Computed values

| formula | case | functional | remark | result |
|---|---|---|---|---|
| transition state for the gas-phase ligand-exchange reaction RuOF4 + AlI3 → RuOF3I + AlFI2 | step 2 of 2 along the singlet reaction coordinate | ωB97X-D3(BJ) | - | Ru–F separation for the bond that undergoes scission in the reaction 2.17 Å; Mayer bond order of the Ru–F bond broken in the reaction 0.36; Al–I separation for the bond that undergoes scission in the reaction 2.79 Å; Mayer bond order of the Al–I bond broken in the reaction 0.41; r_Ru–I (bond formed during the reaction) 2.62 Å; Mayer bond index of the Ru-I bond that the reaction creates 1.02 |
| association complex formed by RuHF4 and AlH3 in the gas phase before they exchange ligands to yield RuH2F3 and AlH2F | S = 3/2 | ωB97X-V | - | Ru–F separation for the bond that undergoes scission in the reaction 2.06 Å; Mayer bond order of the Ru–F bond broken in the reaction 0.34; Al–H separation for the bond that undergoes scission in the reaction 1.67 Å; Mayer bond order of the Al–H bond broken in the reaction 0.70; r_Ru–H (bond formed during the reaction) 3.93 Å; Mayer bond index of the Ru-H bond that the reaction creates 0.00 |
| activated complex in the gas-phase protolytic reaction between Ru(CH3O)F4 and CH3OH that yields Ru(CH3O)2F3 and HF | doublet reaction channel | ωB97X-D3(BJ) | spin-contaminated | r(Ru–F) for the bond being broken 2.14 Å; breaking-bond Ru-F MBO 0.40; r(H–O) for the bond being broken 1.33 Å; breaking-bond H-O MBO 0.32; incipient Ru–O bond distance 1.96 Å; Mayer bond order of the developing ruthenium–oxygen bond 0.72 |
| activated complex in the gas-phase protolytic reaction between RuOF4 and CH3OH that yields RuO(CH3O)F3 and HF | singlet-state reaction | ωB97X-D3(BJ) | - | r(Ru–F) for the bond being broken 2.13 Å; breaking-bond Ru-F MBO 0.47; r(H–O) for the bond being broken 1.18 Å; breaking-bond H-O MBO 0.50; incipient Ru–O bond distance 2.01 Å; Mayer bond order of the developing ruthenium–oxygen bond 0.67 |